{"formula": "silicon dangling bond with three oxygen back bonds near the interface between SiO₂ and Si(001) (model 4)", "case": "3.3 Å into the amorphous SiO2 from interface 1, total charge 0, reaction: Si• + H2O → Si-OH + H", "xc": "HISS", "remark": "one path at one site in one model; the bonds that change differ from those named; a higher saddle may be missing; only one step of a longer route, starting from an intermediate; not checked against measurements", "backward barrier [eV]": 0.95}